NiPd$_2$Zn [I4/mmm]
functional: r²SCAN
ρ: 10.44 g/cm³
formation energy with respect to competing phases: 76 meV per atom
crystal binding energy relative to isolated atoms: 3.86 eV/atom
electronic density of states at the Fermi level N(E$_F$): 0.41 per eV per atom